Computed values

DFT (r2SCAN) run on BaEuAl4O8 (P-31m) finished: atomic volume = 13.6 Å³ per atom
DFT (r2SCAN) run on Zn3Au6Sr2 (R-3c, rhombohedral) finished: atomic volume = 20.5 Å³ per atom